Simulation summary

With DFT-PBEsol, we obtain for an isolated sheet of BiSbI6 (remark: doubtful: the cell and its end members may not have kept one structure) a ΔE_mix vs. isostructural 2D BiI3 and 2D SbI3 of 0.392 meV/atom.